First-principles data

At the r²SCAN+rVV10 level, the (110) surface of Ru2CoNi (Pmmm) (8.4 Å film) shows a density of states within about 0.2 eV of the Fermi level of 1.127 states/eV per atom, a spin polarisation near the Fermi level of 0.13 % and a largest spin moment on one atom of 1.811 μB.